DFT results

Calculations on He in an interstitial position (He_i) in tetragonal V5Si3 with r²SCAN yield a change of the cell's net moment with one He atom added of 0.00 μB.
Calculations on He in an interstitial position (He_i) in ScNbP (Pnma) with r²SCAN yield a change of the cell's net moment with one He atom added of 0.00 μB.
With r²SCAN, we obtain for He in an interstitial position (He_i) in Hf4GaC2 (Cmcm) a change of the cell's net moment with one He atom added of 0.00 μB.
Calculations on He in an interstitial position (He_i) in IrPSe (P213) with r²SCAN yield a change of the cell's net moment with one He atom added of 0.00 μB.
With r²SCAN, we obtain for He in an interstitial position (He_i) in Sc2Ru12P7 (P-6) a change of the cell's net moment with one He atom added of 0.00 μB.
Calculations on He in an interstitial position (He_i) in B1 YBi with r²SCAN yield a change of the cell's net moment with one He atom added of 0.00 μB.